First-principles data

We ran ωB97M-V/C-PCM//B3LYP-D4 on the aqueous etching reaction in which HF acts with ethanoic acid to split the Si–N bond of Si(NHSiH3)2(OH)-NHSiH3 (a model cluster for Si3N4) (3 further explicit waters, etchant at 1 mol/L, its parts already together, associative path) (remark: this method missed its lab check) and found that its Gibbs free energy of the reactant complex relative to the separated reactants at 25 °C is 28.7 kJ mol⁻¹, its activation free energy from the separated reactants to the first transition state (Si–F bond formation) at 25 °C is 43.1 kJ mol⁻¹, its ΔG(INT) vs. separated reactants (adduct, 25 °C) is -3.0 kJ mol⁻¹, its ΔG(isolated reactants → transition state 2) for cleavage of the Si–N bond at 25 °C is -3.0 kJ mol⁻¹ and its ΔG of the product complex vs. separated reactants (25 °C) is -18.3 kJ mol⁻¹.
When the breaking of the Si–N bond by two molecules of aqueous HF in a Si(NH2)3-NH2 cluster representing silicon nitride (3 further explicit waters, etchant at 1 mol/L, its parts already together, associative path) is calculated with ωB97M-V/SMD//B3LYP-D4 (remark: this method missed its lab check), the Gibbs free energy of the reactant complex relative to the separated reactants at 25 °C is -16.8 kJ mol⁻¹, the activation free energy from the separated reactants to the first transition state (Si–F bond formation) at 25 °C is -2.4 kJ mol⁻¹, the G_rel of the 1st intermediate (adduct, T = 25 °C, referenced to separated reactants) is -51.7 kJ mol⁻¹, the ΔG‡ of TS2 (2 H transfers) measured from the separated reactants at 25 °C is -46.8 kJ mol⁻¹, the Gibbs free energy change from the separated reactants to the second intermediate, an adduct, at 25 °C is -88.9 kJ mol⁻¹ and the free energy of the third transition state (Si-N bond breaking) with respect to the isolated reactants at 25 °C is -48.5 kJ mol⁻¹.
We ran LC-ωPBE-D3(BJ)/SMD//B3LYP-D4 on the bond-cleaving attack of HF, accompanied by HCl, on the Si–N bond of the Si3N4 cluster model Si(NHSiH3)2F-NHSiH3 in water (3 further explicit waters, etchant at 1 mol/L, its parts already together, associative path) (remark: this method missed its lab check) and found that its Gibbs free energy of the reactant complex relative to the separated reactants at 25 °C is 19.9 kJ mol⁻¹, its activation free energy from the separated reactants to the first transition state (Si–F bond formation) at 25 °C is 29.8 kJ mol⁻¹, its G_rel of the 1st intermediate (adduct, T = 25 °C, referenced to separated reactants) is -12.9 kJ mol⁻¹, its Gibbs free energy of the second transition state (H transfer) relative to the separated reactants at 25 °C is -11.3 kJ mol⁻¹, its Gibbs free energy change from the separated reactants to the second intermediate, an adduct, at 25 °C is -24.4 kJ mol⁻¹ and its free energy of the Si–O bond-forming transition state TS3 relative to the isolated reactants at 25 °C is -10.2 kJ mol⁻¹.
When aqueous-phase Ga–O bond scission by HF + H3O⁺ in the Ga2O3 model cluster Ga(OH)2(H2O)-OGa(OH)2(H2O) (3 further explicit waters, etchant at 1 mol/L, its parts already together, a path on which the metal first binds the new group) is calculated with ωB97M-V/C-PCM//B3LYP-D4 (remark: this method missed its lab check; includes the metal's uptake of water; the metal may hold too few waters; forms with a further bridge, which can be much lower, were left out), the Gibbs free energy of the reactant complex relative to the separated reactants at 25 °C is -39.7 kJ mol⁻¹, the activation free energy from the separated reactants to the first transition state (Ga–F bond formation) at 25 °C is -21.8 kJ mol⁻¹, the relative Gibbs energy ΔG of the intermediate (bond uncleaved, incoming non-water group bound to the metal, 25 °C, separated reactants as zero) is -109.7 kJ mol⁻¹, the ΔG(TS2, Ga–O cleavage + H transfer) vs. separated reactants at 25 °C is -48.9 kJ mol⁻¹ and the ΔG of the product complex vs. separated reactants (25 °C) is -59.3 kJ mol⁻¹.
When the aqueous cleavage of the Si-N bond of Si(OH)3-NH2 (a cluster model of silicon nitride) by water (helped by F⁻) (3 further explicit waters, etchant at 1 mol/L, associative path) is calculated with ωB97M-V/SMD//B3LYP-D4 (remark: this method missed its lab check), the Gibbs free energy of the reactant complex relative to the separated reactants at 25 °C is 12.2 kJ mol⁻¹, the activation free energy from the separated reactants to the first transition state (Si–O bond formation) at 25 °C is 54.7 kJ mol⁻¹, the ΔG(INT) vs. separated reactants (adduct, 25 °C) is 51.0 kJ mol⁻¹, the ΔG(TS2, Si–N cleavage + H transfer) vs. separated reactants at 25 °C is 58.3 kJ mol⁻¹ and the ΔG of the product complex vs. separated reactants (25 °C) is -34.8 kJ mol⁻¹.
When the aqueous cleavage of the Si-O bond of SiF2-O in the ring SiF2O(SiH2O)3 (a cluster model of SiO2) by HF with H3O⁺ (3 further explicit waters, etchant at 1 mol/L, its parts already together, associative path) is calculated with ωB97M-V/C-PCM//B3LYP-D4 (remark: this method missed its lab check), the Gibbs free energy of the reactant complex relative to the separated reactants at 25 °C is 43.6 kJ mol⁻¹, the Gibbs energy of activation for TS1 measured from the separated reactants (Si-F formation and H transfer, 25 °C) is 74.4 kJ mol⁻¹, the G_rel of the 1st intermediate (adduct, T = 25 °C, referenced to separated reactants) is 64.8 kJ mol⁻¹, the Gibbs free energy change from the separated reactants to the second intermediate, an adduct, at 25 °C is 59.1 kJ mol⁻¹, the ΔG(INT3, adduct) vs. separated reactants at 25 °C is 60.3 kJ mol⁻¹ and the ΔG of the product complex vs. separated reactants (25 °C) is 55.6 kJ mol⁻¹.
When the Si–O bond-breaking reaction with two HF in aqueous etching of SiO2, modeled by the Si(OH)2F-OSiH3 cluster (3 further explicit waters, etchant at 1 mol/L, its parts already together, associative path) is calculated with DLPNO-CCSD(T)/CBS//B3LYP-D4 plus ωB97M-V/SMD solvation (remark: this method missed its lab check), the Gibbs free energy of the reactant complex relative to the separated reactants at 25 °C is 22.0 kJ mol⁻¹, the Gibbs activation energy ΔG‡ of TS1 measured from the separate reactants (4 H transfers with formation of the Si-F bond, 25 °C) is 55.7 kJ mol⁻¹, the G_rel of the 1st intermediate (adduct, T = 25 °C, referenced to separated reactants) is 19.7 kJ mol⁻¹, the ΔG‡ of TS2 (2 H transfers) measured from the separated reactants at 25 °C is 30.8 kJ mol⁻¹, the Gibbs free energy change from the separated reactants to the second intermediate, an adduct, at 25 °C is 25.5 kJ mol⁻¹ and the ΔG(isolated reactants → TS3) at 25 °C with Si-O bond breaking and H transfer in TS3 is 53.6 kJ mol⁻¹.
We ran PBE0-D3(BJ)/SMD//B3LYP-D4 on the reaction SiH(SiH3)2-SiH3 + NH3 (Si-Si cleavage, aqueous, Si cluster model) (3 further explicit waters, etchant at 1 mol/L, direct path with no adduct) (remark: this method missed its lab check) and found that its Gibbs free energy of the reactant complex relative to the separated reactants at 25 °C is 29.4 kJ mol⁻¹, its Gibbs energy of the transition state relative to the separated reactants (Si-N forms, Si-Si breaks and H transfer, 25 °C) is 147.6 kJ/mol and its ΔG of the product complex vs. separated reactants (25 °C) is 29.5 kJ mol⁻¹.
When the aqueous reaction Si(OH)3-NHSiF3 + HF + H3O⁺ (Si–N cleavage, silicon nitride cluster model) (3 further explicit waters, etchant at 1 mol/L, its parts already together, associative path) is calculated with r2SCAN-D4/SMD//B3LYP-D4 (remark: this method missed its lab check), the Gibbs free energy of the reactant complex relative to the separated reactants at 25 °C is 22.8 kJ mol⁻¹, the Gibbs energy of activation for TS1 measured from the separated reactants (Si-F formation and H transfer, 25 °C) is 50.0 kJ mol⁻¹, the G_rel of the 1st intermediate (adduct, T = 25 °C, referenced to separated reactants) is 28.0 kJ mol⁻¹, the Gibbs free energy change from the separated reactants to the second intermediate, an adduct, at 25 °C is 6.2 kJ mol⁻¹, the G(TS3, H transfer) − G(isolated reactants) at 25 °C is 33.2 kJ mol⁻¹ and the ΔG(INT3, adduct) vs. separated reactants at 25 °C is 14.1 kJ mol⁻¹.
When water attack on B(OH)2–OSi(OH)3 with B–O bond rupture in the aqueous phase (molecular model of borosilicate glass) (3 further explicit waters, in pure water, associative path) is calculated with ωB97M-V/C-PCM//B3LYP-D4 (remark: this method missed its lab check), the Gibbs free energy of the reactant complex relative to the separated reactants at 25 °C is 7.2 kJ mol⁻¹, the activation free energy from the separated reactants to the first transition state (B–O bond formation) at 25 °C is 36.6 kJ mol⁻¹, the G_rel of the 1st intermediate (adduct, T = 25 °C, referenced to separated reactants) is 36.1 kJ mol⁻¹, the Gibbs free energy of the second transition state (H transfer) relative to the separated reactants at 25 °C is 50.0 kJ mol⁻¹, the Gibbs free energy change from the separated reactants to the second intermediate, an adduct, at 25 °C is 48.0 kJ mol⁻¹ and the ΔG(isolated reactants → TS3) at 25 °C with B-O bond breaking and H transfer in TS3 is 59.0 kJ mol⁻¹.
We ran ωB97M-V/SMD//B3LYP-D4 on the aqueous cleavage of the Si-C bond of Si(CH2SiH3)F2-CH2SiH3 (a cluster model of SiC or SiCO) by HF (3 further explicit waters, etchant at 1 mol/L, associative path) (remark: this method missed its lab check) and found that its Gibbs free energy of the reactant complex relative to the separated reactants at 25 °C is 32.9 kJ mol⁻¹, its Gibbs energy of activation for TS1 measured from the separated reactants (Si-F formation and H transfer, 25 °C) is 41.3 kJ mol⁻¹, its ΔG(INT) vs. separated reactants (adduct, 25 °C) is 39.8 kJ mol⁻¹, its ΔG‡ of TS2 for Si–C cleavage with 2 H transfers at 25 °C, measured from the separated reactants is 156.7 kJ mol⁻¹ and its ΔG of the product complex vs. separated reactants (25 °C) is -46.2 kJ mol⁻¹.
We ran ωB97M-V/SMD//B3LYP-D4 on Si-H oxidation of Si(OH)F2-H by H2O2(aq) (3 further explicit waters, etchant at 1 mol/L, multistep oxidation) (remark: this method missed its lab check) and found that its Gibbs free energy of the reactant complex relative to the separated reactants at 25 °C is 19.9 kJ mol⁻¹, its ΔG(INT) vs. separated reactants (adduct, 25 °C) is 43.8 kJ mol⁻¹, its relative Gibbs energy of TS2 at 25 °C (forming H-O, breaking Si-H and O-O, transferring H, separated reactants = 0) is 95.0 kJ mol⁻¹ and its ΔG of the product complex vs. separated reactants (25 °C) is -435.3 kJ mol⁻¹.
When the aqueous oxidation of the Si-Si bond of SiH2(OH)-Si(SiH3)(GeH3)2 (a cluster model of SiGe) by H2O2 (3 further explicit waters, etchant at 1 mol/L, multistep oxidation) is calculated with ωB97M-V/C-PCM//B3LYP-D4 (remark: this method missed its lab check), the Gibbs free energy of the reactant complex relative to the separated reactants at 25 °C is 29.5 kJ mol⁻¹, the G_rel of the 1st intermediate (adduct, T = 25 °C, referenced to separated reactants) is 86.4 kJ mol⁻¹, the Gibbs free energy change from the separated reactants to the second intermediate, an adduct, at 25 °C is 41.5 kJ mol⁻¹, the Gibbs energy of the third transition state relative to the separated reactants (Si-O forms, Si-Si breaks, O-O breaks and H transfer, 25 °C) is 85.1 kJ/mol and the ΔG of the product complex vs. separated reactants (25 °C) is -478.7 kJ mol⁻¹.
We ran ωB97M-V/C-PCM//B3LYP-D4 on the aqueous cleavage of the Hf-O bond of Hf(OH)3-OAl(OH)2(H2O) (a cluster model of doped or mixed HfO2) by HF2⁻ (3 further explicit waters, etchant at 1 mol/L, a path on which the metal first binds the new group) (remark: this method missed its lab check; includes the metal's uptake of water; the metal may hold too few waters; forms with a further bridge, which can be much lower, were left out) and found that its Gibbs free energy of the reactant complex relative to the separated reactants at 25 °C is -87.1 kJ mol⁻¹, its activation free energy from the separated reactants to the first transition state (Hf–F bond formation) at 25 °C is -56.8 kJ mol⁻¹, its G_rel of the 1st intermediate (intact bond, new metal-bound group other than H2O, T = 25 °C, referenced to separated reactants) is -143.7 kJ mol⁻¹, its Gibbs free energy change ΔG on going from the separated reactants to the second TS (Hf–F bond formation) at 25 °C is -74.3 kJ mol⁻¹, its ΔG of the second intermediate vs. separated reactants (bond intact, new ligand other than H2O on the metal, 25 °C) is -174.9 kJ mol⁻¹ and its free energy of the third transition state (Hf-O bond breaking) with respect to the isolated reactants at 25 °C is -102.5 kJ mol⁻¹.
We ran ωB97M-V/SMD//B3LYP-D4 on Si-O scission by HF2⁻(aq) in Si(OH)3-OHf(OH)3 (Hf silicate cluster) (3 further explicit waters, etchant at 1 mol/L, associative path) (remark: this method missed its lab check; includes the metal's uptake of water; the metal may hold too few waters; forms with a further bridge, which can be much lower, were left out) and found that its Gibbs free energy of the reactant complex relative to the separated reactants at 25 °C is -55.1 kJ mol⁻¹, its Gibbs energy of activation for TS1 measured from the separated reactants (Si-F formation and H transfer, 25 °C) is -3.7 kJ mol⁻¹, its ΔG(INT) vs. separated reactants (adduct, 25 °C) is -37.3 kJ mol⁻¹, its ΔG(isolated reactants → transition state 2) for cleavage of the Si–O bond at 25 °C is -30.2 kJ mol⁻¹ and its ΔG of the product complex vs. separated reactants (25 °C) is -71.7 kJ mol⁻¹.
We ran r2SCAN-D4/SMD//B3LYP-D4 on the aqueous-phase hydrolysis of the Si-Ge linkage by water in the SiH2(OH)-Ge(SiH3)3 cluster representing SiGe (3 further explicit waters, in pure water, associative path) (remark: this method missed its lab check) and found that its Gibbs free energy of the reactant complex relative to the separated reactants at 25 °C is 11.3 kJ mol⁻¹, its G_rel of the 1st intermediate (adduct, T = 25 °C, referenced to separated reactants) is 45.0 kJ mol⁻¹, its ΔG(TS2, Si–Ge cleavage + H transfer) vs. separated reactants at 25 °C is 49.6 kJ mol⁻¹, its ΔG(IM2) relative to isolated reactants (bond cleaved, new group on central atom, T = 25 °C) is 25.4 kJ mol⁻¹, its G(TS3, H transfer) − G(isolated reactants) at 25 °C is 26.9 kJ mol⁻¹ and its ΔG of the product complex vs. separated reactants (25 °C) is -54.9 kJ mol⁻¹.
We ran ωB97M-V/SMD//B3LYP-D4 on F⁻-induced Ga–O bond scission in the Ga2O3 model cluster GaF2(H2O)-OGa(OH)2(H2O) in water (3 further explicit waters, etchant at 1 mol/L, a path on which the metal first binds the new group) (remark: this method missed its lab check; includes the metal's uptake of water; the metal may hold too few waters; forms with a further bridge, which can be much lower, were left out) and found that its Gibbs free energy of the reactant complex relative to the separated reactants at 25 °C is -6.9 kJ mol⁻¹, its activation free energy from the separated reactants to the first transition state (Ga–F bond formation) at 25 °C is 12.2 kJ mol⁻¹, its relative Gibbs energy ΔG of the intermediate (bond uncleaved, incoming non-water group bound to the metal, 25 °C, separated reactants as zero) is -29.8 kJ mol⁻¹, its ΔG(isolated reactants → transition state 2) for cleavage of the Ga–O bond at 25 °C is 1.7 kJ mol⁻¹ and its ΔG of the product complex vs. separated reactants (25 °C) is -11.5 kJ mol⁻¹.
When H3PO4-assisted aqueous Si–N bond hydrolysis at Si(NH2)2-NH in the cyclic silicon nitride cluster model Si(NH2)2NH(SiH2NH)2 (3 further explicit waters, etchant at 1 mol/L, associative path) is calculated with LC-ωPBE-D3(BJ)/SMD//B3LYP-D4 (remark: this method missed its lab check), the Gibbs free energy of the reactant complex relative to the separated reactants at 25 °C is -23.7 kJ mol⁻¹, the activation free energy from the separated reactants to the first transition state (Si–O bond formation) at 25 °C is 17.5 kJ mol⁻¹, the G_rel of the 1st intermediate (adduct, T = 25 °C, referenced to separated reactants) is 3.2 kJ mol⁻¹, the Gibbs free energy change from the separated reactants to the second intermediate, an adduct, at 25 °C is -46.1 kJ mol⁻¹, the G(TS3, H transfer) − G(isolated reactants) at 25 °C is -27.0 kJ mol⁻¹ and the ΔG(INT3, adduct) vs. separated reactants at 25 °C is -38.6 kJ mol⁻¹.
We ran r2SCAN-D4/SMD//B3LYP-D4 on the aqueous cleavage of the Ge-H bond of GeH(GeH3)2-H (a cluster model of germanium) by OH⁻ with N(CH3)4⁺ (3 further explicit waters, etchant at 1 mol/L, its parts already together, direct path with no adduct) (remark: this method missed its lab check) and found that its Gibbs free energy of the reactant complex relative to the separated reactants at 25 °C is 23.1 kJ mol⁻¹, its Gibbs free energy of the intermediate (bond cleaved, new group on the central atom) relative to the separated reactants at 25 °C is 105.7 kJ mol⁻¹ and its ΔG of the product complex vs. separated reactants (25 °C) is 7.3 kJ mol⁻¹.
When Si-Br bond scission by HF in the halogen-etched Si model cluster Si(SiH3)3-Br in water (no further explicit waters, etchant at 1 mol/L, direct path with no adduct) is calculated with LC-ωPBE-D3(BJ)/SMD//B3LYP-D4 (remark: this method missed its lab check), the Gibbs free energy of the reactant complex relative to the separated reactants at 25 °C is 24.7 kJ mol⁻¹, the ΔG‡ relative to separated reactants (Si-F forming, Si-Br breaking, H transfer, 25 °C) is 164.6 kJ mol⁻¹ and the ΔG of the product complex vs. separated reactants (25 °C) is 19.7 kJ mol⁻¹.
We ran ωB97M-V/SMD//B3LYP-D4 on Si-N hydrolysis of Si(OSiH3)3-NHSiH3 (SiON cluster model) by H2O(l) (3 further explicit waters, in pure water, associative path) (remark: this method missed its lab check) and found that its Gibbs free energy of the reactant complex relative to the separated reactants at 25 °C is 26.2 kJ mol⁻¹, its activation free energy from the separated reactants to the first transition state (Si–O bond formation) at 25 °C is 48.1 kJ mol⁻¹, its G_rel of the 1st intermediate (adduct, T = 25 °C, referenced to separated reactants) is 45.1 kJ mol⁻¹, its Gibbs free energy of the second transition state (H transfer) relative to the separated reactants at 25 °C is 81.1 kJ mol⁻¹, its Gibbs free energy change from the separated reactants to the second intermediate, an adduct, at 25 °C is 80.8 kJ mol⁻¹ and its ΔG(INT3, adduct) vs. separated reactants at 25 °C is 23.7 kJ mol⁻¹.
We ran PBE0-D3(BJ)/SMD//B3LYP-D4 on the aqueous cleavage of the Ga-As bond of Ga(OH)2(H2O)-AsH2 (a cluster model of GaAs) by water (6 further explicit waters, in pure water, hydrolysis) (remark: this method missed its lab check; includes the metal's uptake of water; the metal may hold too few waters) and found that its Gibbs free energy of the reactant complex relative to the separated reactants at 25 °C is -18.9 kJ mol⁻¹, its TS1 Gibbs energy minus the sum of the isolated reactant Gibbs energies (H transfer, T = 25 °C) is 50.8 kJ mol⁻¹, its Gibbs energy of the reaction intermediate referenced to the infinitely separated reactants (bond still intact, nothing newly coordinated to the metal except water, 25 °C) is 14.8 kJ mol⁻¹ and its ΔG of the product complex vs. separated reactants (25 °C) is -7.3 kJ mol⁻¹.
We ran PBE0-D3(BJ)/SMD//B3LYP-D4 on the breaking of the Si–Cl bond in SiCl3-Cl by aqueous HF2⁻ (3 further explicit waters, etchant at 1 mol/L, associative path) (remark: this method missed its lab check) and found that its Gibbs free energy of the reactant complex relative to the separated reactants at 25 °C is 36.8 kJ mol⁻¹, its activation free energy from the separated reactants to the first transition state (Si–F bond formation) at 25 °C is 51.9 kJ mol⁻¹, its ΔG(INT) vs. separated reactants (adduct, 25 °C) is -17.8 kJ mol⁻¹, its ΔG(isolated reactants → transition state 2) for cleavage of the Si–Cl bond at 25 °C is -5.3 kJ mol⁻¹ and its ΔG of the product complex vs. separated reactants (25 °C) is -72.8 kJ mol⁻¹.
When the aqueous cleavage of the Si-N bond of Si(NH2)3-NHSiH3 (a cluster model of silicon nitride) by OH⁻ (3 further explicit waters, etchant at 1 mol/L, associative path) is calculated with DLPNO-CCSD(T)/CBS//B3LYP-D4 plus ωB97M-V/SMD solvation (remark: this method missed its lab check), the Gibbs free energy of the reactant complex relative to the separated reactants at 25 °C is 30.9 kJ mol⁻¹, the activation free energy from the separated reactants to the first transition state (Si–O bond formation) at 25 °C is 67.8 kJ mol⁻¹, the G_rel of the 1st intermediate (adduct, T = 25 °C, referenced to separated reactants) is 41.3 kJ mol⁻¹, the Gibbs free energy of the second transition state (H transfer) relative to the separated reactants at 25 °C is 69.2 kJ mol⁻¹, the Gibbs free energy change from the separated reactants to the second intermediate, an adduct, at 25 °C is 67.0 kJ mol⁻¹ and the ΔG of the product complex vs. separated reactants (25 °C) is -10.7 kJ mol⁻¹.
When the reaction of aqueous OH⁻ with Si(OSiH3)2(SiH3)-H (a cluster model of the native oxide on silicon) that breaks the Si-H bond (3 further explicit waters, etchant at 1 mol/L, associative path) is calculated with ωB97M-V/C-PCM//B3LYP-D4 (remark: this method missed its lab check), the Gibbs free energy of the reactant complex relative to the separated reactants at 25 °C is 42.7 kJ mol⁻¹, the Gibbs energy of activation for TS1 measured from the separated reactants (Si-O formation and H transfer, 25 °C) is 36.4 kJ mol⁻¹, the ΔG(INT) vs. separated reactants (adduct, 25 °C) is -2.9 kJ mol⁻¹, the ΔG(separated reactants → TS2) at 25 °C (2 H transfers with Si–H bond breaking) is 23.4 kJ mol⁻¹ and the ΔG of the product complex vs. separated reactants (25 °C) is -111.4 kJ mol⁻¹.
We ran ωB97M-V/C-PCM//B3LYP-D4 on H2O2-induced Ge–Si bond oxidation with F⁻ participation in aqueous medium for a cluster mimicking SiGe (Ge(SiH3)(OH)2-SiH3) (3 further explicit waters, etchant at 1 mol/L, its parts already together, multistep oxidation) (remark: this method missed its lab check) and found that its Gibbs free energy of the reactant complex relative to the separated reactants at 25 °C is 8.8 kJ mol⁻¹, its ΔG for forming the first intermediate from the separated reactants at 25 °C, prior to bond cleavage is -6.2 kJ mol⁻¹, its Gibbs energy of the second transition state relative to the separated reactants (Si-O forms, Ge-Si breaks and H transfer, 25 °C) is 26.5 kJ/mol, its Gibbs energy of the second reaction intermediate referenced to the infinitely separated reactants (after bond scission, with no group in its place, 25 °C) is -9.1 kJ mol⁻¹, its free energy of the third transition state (Si-F bond breaking) with respect to the isolated reactants at 25 °C is 41.2 kJ mol⁻¹ and its Gibbs energy of the third intermediate relative to the separated reactants (with the bond broken and nothing in its place, 25 °C) is 17.3 kJ/mol.
When the wet-chemical oxidation of SiGe by aqueous peracetic acid as modeled at the Ge-H bond of the GeH(SiH3)(OH)-H cluster (3 further explicit waters, etchant at 1 mol/L, one-step oxidation) is calculated with ωB97M-V/SMD//B3LYP-D4 (remark: this method missed its lab check), the Gibbs free energy of the reactant complex relative to the separated reactants at 25 °C is 21.5 kJ mol⁻¹ and the ΔG of the product complex vs. separated reactants (25 °C) is -367.1 kJ mol⁻¹.
When aqueous-phase Zn–O bond scission by H2SO4 in the Zn(OH)(H2O)2–OZn(OH)(H2O)2 cluster model of In-, Ga-, Zn- or Sn-based oxides (IGZO, ITO, etc.) (3 further explicit waters, etchant at 1 mol/L, its parts already together, a path on which the metal first binds the new group) is calculated with PBE0-D3(BJ)/SMD//B3LYP-D4 (remark: this method missed its lab check; includes the metal's uptake of water; the metal may hold too few waters; forms with a further bridge, which can be much lower, were left out), the Gibbs free energy of the reactant complex relative to the separated reactants at 25 °C is -116.6 kJ mol⁻¹, the activation free energy from the separated reactants to the first transition state (Zn–O bond formation) at 25 °C is -104.7 kJ mol⁻¹, the relative Gibbs energy ΔG of the intermediate (bond uncleaved, incoming non-water group bound to the metal, 25 °C, separated reactants as zero) is -116.3 kJ mol⁻¹, the ΔG(TS2, Zn–O cleavage + H transfer) vs. separated reactants at 25 °C is -84.8 kJ mol⁻¹ and the ΔG of the product complex vs. separated reactants (25 °C) is -101.9 kJ mol⁻¹.
We ran LC-ωPBE-D3(BJ)/SMD//B3LYP-D4 on the aqueous cleavage of the Si-H bond of SiH(SiH3)2-H (a cluster model of silicon) by water (helped by ethylenediamine) (3 further explicit waters, etchant at 1 mol/L, associative path) (remark: this method missed its lab check) and found that its Gibbs free energy of the reactant complex relative to the separated reactants at 25 °C is 28.6 kJ mol⁻¹, its activation free energy from the separated reactants to the first transition state (Si–O bond formation) at 25 °C is 66.5 kJ mol⁻¹, its ΔG(INT) vs. separated reactants (adduct, 25 °C) is 59.5 kJ mol⁻¹, its G_rel of the second TS (Si–H bond rupture with H transfer, 25 °C, zero at the isolated reactants) is 82.1 kJ mol⁻¹ and its ΔG of the product complex vs. separated reactants (25 °C) is -34.8 kJ mol⁻¹.
We ran ωB97M-V/SMD//B3LYP-D4 on OH⁻-induced splitting of GeH2(OH)-SnH3 (GeSn model cluster) at its Ge–Sn bond under aqueous conditions (3 further explicit waters, etchant at 1 mol/L, direct path with no adduct) (remark: this method missed its lab check) and found that its Gibbs free energy of the reactant complex relative to the separated reactants at 25 °C is 16.8 kJ mol⁻¹, its Gibbs free energy of the first transition state (Ge–O formation, Ge–Sn cleavage and H transfer) relative to the separated reactants at 25 °C is 77.1 kJ mol⁻¹, its Gibbs free energy of the intermediate (bond cleaved, new group on the central atom) relative to the separated reactants at 25 °C is 22.3 kJ mol⁻¹, its Gibbs free energy of the second transition state (H transfer) relative to the separated reactants at 25 °C is 76.0 kJ mol⁻¹ and its ΔG of the product complex vs. separated reactants (25 °C) is 17.0 kJ mol⁻¹.
When F⁻-induced Ge–Si bond scission in the SiGe model cluster Ge(SiH3)2(OH)-SiH3 in water (3 further explicit waters, etchant at 1 mol/L, associative path) is calculated with ωB97M-V/C-PCM//B3LYP-D4 (remark: this method missed its lab check), the Gibbs free energy of the reactant complex relative to the separated reactants at 25 °C is 23.1 kJ mol⁻¹, the G_rel of the 1st intermediate (adduct, T = 25 °C, referenced to separated reactants) is 32.6 kJ mol⁻¹, the ΔG(isolated reactants → transition state 2) for cleavage of the Ge–Si bond at 25 °C is 136.0 kJ mol⁻¹, the ΔG(IM2) relative to isolated reactants (bond cleaved, new group on central atom, T = 25 °C) is 122.2 kJ mol⁻¹, the G(TS3, H transfer) − G(isolated reactants) at 25 °C is 134.7 kJ mol⁻¹ and the ΔG of the product complex vs. separated reactants (25 °C) is 22.5 kJ mol⁻¹.
When the reaction Si(SiH3)F2-SiH3 + HF (Si-Si cleavage, aqueous, Si cluster model) (4 further explicit waters, etchant at 1 mol/L, associative path) is calculated with LC-ωPBE-D3(BJ)/SMD//B3LYP-D4 (remark: this method missed its lab check), the Gibbs free energy of the reactant complex relative to the separated reactants at 25 °C is 27.2 kJ mol⁻¹, the Gibbs energy of activation for TS1 measured from the separated reactants (Si-F formation and H transfer, 25 °C) is 28.5 kJ mol⁻¹, the ΔG(INT) vs. separated reactants (adduct, 25 °C) is 17.3 kJ mol⁻¹, the TS2 free energy relative to the sum of the isolated reactants (Si-Si breaking, transfer of 2 H, T = 25 °C) is 83.0 kJ mol⁻¹ and the ΔG of the product complex vs. separated reactants (25 °C) is -91.7 kJ mol⁻¹.